MgZnO2(Pmc21):Ce_Mg 6.25%, 1.3×10²¹ cm⁻³, ordered alloy, periodic array of neutral dopants, at the undoped r2SCAN lattice, site symmetry m
functional: r2SCAN
remark: not checked against measurements
average Ce nearest-neighbor distance: 2.239 Å
shortest bond length around Ce: 2.227 Å
maximum Ce–ligand bond length: 2.272 Å
displacement of the Ce atom from its ideal lattice site: 0.07 Å
magnetic moment per impurity atom: 1.02 μ_B
⟨dNN⟩ of the replaced atom in the pure host: 1.964 Å

In-Ga-Zn oxide (amorphous, 2:3:1 metal atomic ratio), Ga atom (neighbours O at 1.87, 1.88, 1.94 and 2.08 Å; H at 1.71 Å; nearest metal Zn at 2.90 Å; 1.71 Å from the defect) at an O vacancy holding one H (charge -1; as H on metal; the missing O was bonded to 1 In and 2 Ga; nearest metals In at 1.8 Å, Ga at 1.8 Å, Ga at 2.4 Å, Zn at 2.8 Å and In at 2.9 Å)
functional: HSE06 on r²SCAN geometries
remark: such values missed their lab check; a learned potential made the glass; metals trap two of the electrons, and in HSE06 such forms are almost never as stable as charge +1
quadrupole interaction constant C_Q of the ⁷¹Ga nucleus: 32.6 MHz
asymmetry parameter of the nuclear quadrupole interaction: 0.15

RuSi [Pm-3m, #221], Au hopping between interstitial positions
functional: r2SCAN
Au magnetic moment at the saddle point: 0 μ_B
relaxation volume ΔV_rel at the transition state: 34.6 Å3
nearest gold-silicon distance at the transition state: 2.24 Å
nearest gold-ruthenium distance at the transition state: 2.47 Å

gaseous i-C3F7OCH3, name: heptafluoroisopropyl methyl ether
functional: G0W0@ωB97X-D3(BJ)//ωB97X-D3(BJ)
binding energy of occupied level 13, counted from the highest, with levels of like energy grouped: 17.7 eV
binding energy of occupied level 14, counted from the highest, with levels of like energy grouped: 18.9 eV
binding energy of occupied level 15, counted from the highest, with levels of like energy grouped: 20.0 eV

solid Cr(C13H14)(CO)3 (C13H14 has SMILES C=CCC1=C(C)Cc2ccccc21), molecular crystal, space group P21/c, 4 formula units per primitive cell
functional: PBE0-D4//rev-vdW-DF2
remark: the same calculation in rev-vdW-DF2 missed its lab check on differences between like compounds
sublimation energy excluding zero-point and thermal contributions: 118.4 kJ mol⁻¹
enthalpy of sublimation at 298 K, estimated as the static sublimation energy minus 2RT: 113.4 kJ mol⁻¹
van der Waals (D4) contribution to the static-lattice sublimation energy: 112.2 kJ mol⁻¹

θ-Al2O3 [C2/m], N on O's site next to a vacancy of Al, charge 0, spin 1, on the Al site with 4 O at a mean 1.77 Å and the O site with 3 Al at a mean 1.83 Å, about Cs symmetry, nucleus: Al with 4 O at 1.76 to 1.84 Å and 1 N at 2.30 Å, 2.3 Å from the atom with the most spin, mean of 2 alike
functional: PBEsol on HSE06 geometries
remark: the isotropic part lacks core polarization
isotropic hyperfine parameter a for ²⁷Al: -0.96 MHz
²⁷Al anisotropic hyperfine constant b (A∥ = a + 2b): 1.87 MHz

Ca2Pt2Cd [Immm]
functional: RPBE + Boltzmann transport
remark: the same calculation in r2SCAN missed its lab check
electrical resistivity due to phonon scattering at 373 K, current along a: 11.5 micro-ohm cm
phonon-limited electrical resistivity along b at 373 K: 12.4 micro-ohm cm
phonon-limited electrical resistivity along c at 373 K: 17.4 micro-ohm cm
orientationally averaged phonon-limited resistivity at 373 K: 13.3 micro-ohm cm

Sc at the Σ11(332)[1-10] STGB in bcc Mo, substituting for Mo, 1.07 solute atoms per nm²
functional: LAK + Landauer transport
remark: the same calculation in r2SCAN missed its lab check on pure metals' clean boundaries; may not be converged
impurity-induced excess boundary resistance (resistance × area): -0.006 fΩ m²
resistance–area product (RA): 0.951 fΩ m²
mean electron reflection probability: 52.4 %
conductance per area from the Landauer formula: 0.5509 ×10¹⁵ S/m²

H-transfer step from adsorbed OCHCH2CO to the Ir(100) surface, OCHCH2CO* → OCCH2CO* + H*
functional: harmonic transition-state theory on rev-vdW-DF2
remark: this method missed its lab check on barriers
log10 of the forward rate constant in s⁻¹ at 200 °C: 10.7
log10 of the forward rate constant in s⁻¹ at 300 °C: 11.1
log10 of the forward rate constant in s⁻¹ at 400 °C: 11.4
log10 of the reverse rate coefficient in s⁻¹ per surface site at 300 °C, for unit coverages of the reacting species: 5.2

NiSi2 [Fm-3m, #225], Os at the Ni position
functional: PBEsol on r²SCAN geometries
remark: not checked against measurements
solution energy of Os relative to bulk Os and bulk Ni: 0.02 eV

amorphous Ga-Zn mixed oxide with a molar Ga-to-Zn ratio of 1:5, O atom (bonded to 4 Zn at 1.90 to 2.10 Å), defect-free, quenched sample 4
functional: LAK on r²SCAN geometries
remark: such values missed their lab check; a learned potential made the glass
¹⁷O quadrupole coupling C_Q (eQV_zz/h): 2.49 MHz

cyclo[CH2CH2CH2CH2CH]* -> cyclo[CH2CH2CH2CHCH]* + H* on Si-terminated Mo5Si3(110)
functional: harmonic transition-state theory on r²SCAN+rVV10//rev-vdW-DF2
remark: the same calculation in rev-vdW-DF2 missed its lab check on barriers
log10 of the forward rate constant in s⁻¹ at 200 °C: 3.4
log10 of the forward rate constant in s⁻¹ at 300 °C: 5.0
log10 of the forward rate constant in s⁻¹ at 400 °C: 6.1
log10 of the reverse rate coefficient in s⁻¹ per surface site at 300 °C, for unit coverages of the reacting species: -0.9

monoclinic HfO2 [P2_1/c, #14], Ba at the Hf position paired with Ta at the Hf position, charge -2, spin 1/2, about C1 symmetry, nucleus: O with 3 Hf at 2.02 to 2.40 Å, 1 O at 2.32 Å and 1 Ta at 2.35 Å, 2.35 Å from the atom with the most spin
functional: PBEsol on HSE06 geometries
¹⁷O Fermi contact term: 0.45 MHz
electron–nuclear dipolar coupling constant T for ¹⁷O (A∥ = A_iso + 2T): -2.92 MHz
¹⁷O quadrupole coupling constant: 1.68 MHz
spin-up minus spin-down electron count in the atom's Voronoi cell: 0.035 electrons

Ge(111), with one H on each top Ge atom, after adsorbing 3.2 HCl per nm², reaction HCl(g) → HCl(surface, split or whole), 1.25 nm² cell
functional: rev-vdW-DF2//r²SCAN+rVV10
remark: r2SCAN+rVV10 missed its lab check on metals; a rebuilt layer, which a real surface needn't reach
mean reaction energy between zero coverage and this coverage: -0.25 eV
mean energy of reaction for raising the coverage from 2.4 per nm² to this value: -0.31 eV

wurtzite GaN [P63mc], Li on Ga's site next to Mn on Ga's site, charge -2, Cs symmetry
functional: PBEsol at r²SCAN's lattice
mean Li–N distance (defect Li to 3 N neighbours): 2.020 Å

inverse spinel Zn2SnO4 [P4_122, #91], W at the Sn position
functional: HSE06
emission bandwidth at room temperature for hole capture by a center of charge +1: 0.68 eV

NiSi [Pnma], O trapped at a vacancy of Si, O next to 1 Si and 3 Ni, including the vacancy's formation, O taken from O2 gas, removed Si referred to the pure element
functional: PBEsol on rescaled r²SCAN geometries
remark: not checked against measurements
solution energy E_sol excluding zero-point energy: 1.07 eV
solution energy including r2SCAN zero-point energy: 1.10 eV

amorphous Nb2O5 network, one Kr atom, at one cell's bottleneck, in a ring of 7 Nb and 7 O atoms, centred 1.97 Å from the nearest atom of the undisturbed glass, closest contact Kr to O 2.72 Å
functional: r²SCAN+rVV10
remark: a learned potential made the glass; bonds of the glass change
hop length: 2.3 Å
maximum displacement of any glass atom between the initial and final states of the hop: 2.3 Å
single-hop migration barrier from the shallower site (coarser settings): 0.61 eV
Em of that single hop from its lower-energy site (coarser settings): 2.40 eV

HfI4/HfN(100) with mixed Hf/N termination
functional: detailed balance with unit sticking on rev-vdW-DF2
remark: this method missed its lab check on binding energies
log₁₀ of the desorption rate coefficient in s⁻¹ at 200 °C: -31.9
log₁₀ of the desorption rate coefficient in s⁻¹ at 300 °C: -23.2
log₁₀ of the desorption rate coefficient in s⁻¹ at 400 °C: -17.1

Hf0.5Zr0.5O2:Al,Ti (antipolar Pbca, Al = 6.25% of cations, Ti = 3.12% of cations, compensating V_O = 1.56% of O sites), stress-free, one quasi-random Zr15Hf14Al2TiO63 cell
functional: r²SCAN+rVV10
unit-cell volume per cation site: 32.69 Å3

P on Si's site near the interface of SiO2 on Si(001) (model 3), 1.5 Å into the amorphous SiO2 from interface 2, at a site bonded to 4 O
functional: HSE06
remark: one site in one model; one charge is only metastable; includes a wider rearrangement of the stack; not converged with the cell's size; this method missed its lab check
vertical CTL (-1 → 0) referenced to the Si VBM: 0.90 eV
relaxation energy after the vertical transition from charge -1 to 0: 0.53 eV
ΔQ (0/-1): 3.5 amu^½ Å

4H-SiC, Sc at the Si position paired with a native C interstitial, 4H polytype, charge 0, spin 1/2, on the quasi-cubic site of Si, about Cs symmetry, nucleus: C with 3 Si at 1.81 to 1.83 Å and 1 Sc at 2.11 Å, 3.03 Å from the atom with the most spin
functional: PBEsol on HSE06 geometries
A_iso(¹³C): 4.57 MHz
axial component b of the carbon-13 hyperfine tensor (A∥ = a + 2b): 4.06 MHz
spin-up minus spin-down electron count in the atom's Voronoi cell: 0.041 electrons

amorphous In-Zn mixed oxide with a molar In-to-Zn ratio of 5:1, O atom (bonded to 2 In and 2 Zn at 1.97 to 2.27 Å), defect-free, quenched sample 3
functional: r²SCAN with semicore states
remark: such values missed their lab check; a learned potential made the glass
¹⁷O quadrupole coupling C_Q (eQV_zz/h): -2.57 MHz

amorphous Ga-Zn oxide (Ga:Zn = 2:1), O atom (bonded to 2 Ga and 1 Zn; 2.60 Å from the defect) at interstitial H (charge -1; as H on metal; nearest metals Ga at 1.6 Å, Zn at 2.1 Å, Zn at 2.8 Å, Ga at 2.9 Å and Zn at 3.5 Å)
functional: r2SCAN
remark: such values missed their lab check; a learned potential made the glass; usually not the lowest form at this charge; includes a lasting rearrangement of the glass
¹⁷O quadrupole coupling C_Q (eQV_zz/h): 4.44 MHz
asymmetry parameter of the nuclear quadrupole interaction: 0.85

amorphous form of In2O3, In atom (bonded to 5 O at 2.06 to 2.23 Å), defect-free, quenched sample 5
functional: LAK on r²SCAN geometries
remark: such values missed their lab check, which had only other elements; a learned potential made the glass
¹¹⁵In NQCC (C_Q): -252 MHz

cubic BAs [F-43m], As on B's site, net spin 0 μB at charge +2 and 1 μB at charge +1
functional: r2SCAN
remark: such values missed their lab check
energy released on relaxing charge state +2 from the equilibrium geometry of charge state +1 to its own: 0.07 eV
electron–phonon coupling strength (Huang–Rhys factor) in charge state +2, from the geometry of charge state +1: 2.2
effective vibrational energy ħΩ of the charge +2 state along the +2/+1 configuration coordinate: 33 meV
energy released on relaxing charge state +1 from the equilibrium geometry of charge state +2 to its own: 0.07 eV
electron–phonon coupling strength (Huang–Rhys factor) in charge state +1, from the geometry of charge state +2: 2.2
effective vibrational energy ħΩ of the charge +1 state along the +2/+1 configuration coordinate: 32 meV

α-cristobalite SiO2(101) with a single-silanol density of 4.9 nm⁻², band of the symmetric N-C stretch of CH3 bonded to N (one mode per cell) at the reacting site before the step O-Hf(C5H5)(NMe2)(OH)* + H2O → O-Hf(C5H5)(OH)2* + HNMe2 (earlier: HfCp(NMe2)3 binds at O-H and loses NMe2 as HNMe2, then H2O replaces the grafted group's NMe2 with OH, releasing HNMe2), 1.6 nm² cell
functional: r²SCAN+rVV10
remark: such values missed their lab check in r2SCAN+rVV10
wave number (harmonic): 965 cm⁻¹
harmonic vibrational frequency upon H-to-D isotopic substitution: 836 cm⁻¹

(Sr, Hf) co-substituted perovskite CaTiO3 (1 Sr on Ca sites and 1 Hf on Ti sites per 8 formula units), one quasi-random cell, stress-free, space group P1, pseudocubic axes a ≤ b ≤ c
functional: LDA
remark: not checked against measurements; the perovskite cell's tilts and polarity may come from its cation order; includes local shifts around the defects
polar displacement parallel to a averaged over titanium sites: 0.004 Å
mean polar off-centring of titanium along the b axis: 0.001 Å
mean Ti polar displacement along the c axis: 0.039 Å

NH3-assisted hydrolysis of the Ge–Ge bond in the germanium cluster model GeH(GeH3)(OH)-GeH3 in aqueous solution, 3 further explicit waters, etchant at 1 mol/L, associative path
functional: PBE0-D3(BJ)/SMD//B3LYP-D4
remark: this method missed its lab check; the change with temperature is unreliable; ωB97M-V's barriers for Ge and SiGe are far above those from measured etch rates
log10 of the per-bond transition state theory rate in s⁻¹ at 80 °C in 1 M etchant: -4.6

ordered PbZr0.5Ti0.5O3 [R3m, #160], Rh at the Ti position
functional: r2SCAN
shortest Rh–O bond length, q = -1: 2.03 Å
Δr(Rh) from the lattice site, q = -1: 0.12 Å
shortest Rh–O bond length, q = -3: 2.03 Å
Δr(Rh) from the lattice site, q = -3: 0.80 Å

AlN(10-10) surface with every topmost Al capped by one NH2 and every topmost N by one H, Si atom (bonded to 4 Cl, and to 2 N of the surface) of intact adsorbed SiCl4, coverage 1.08 per nm²
functional: HSE06 ΔSCF on r²SCAN+rVV10 geometries
remark: its lab check passed, but had no case like this
Si 2p3/2 BE (vs. E_vac of the adsorbate-free surface, one-point calibration to experiment): 106.81 eV

the reaction SiHCl3* → SiHCl2* + Cl* on Co/Si-terminated CoSi(100) precovered with 3.4 CH2CHCH2 per nm², 1.17 nm² cell
functional: rev-vdW-DF2
remark: this method missed its lab check on clean surfaces' barriers; the layer rearranges into a higher form than its reference, and a lower one may exist; the barrier may be too high, as the path starts above the reactants' lowest state; the barrier may be too low, as DFT didn't follow the whole path
activation energy (Ea) relative to the adsorbed reactant state: 0.74 eV
activation energy of the reverse reaction from the separately adsorbed products: 1.11 eV